First-principles data

KNa2CuO2 (space group I4mm) was studied in HSE06, where its theoretical energy gap equals 3.27 eV.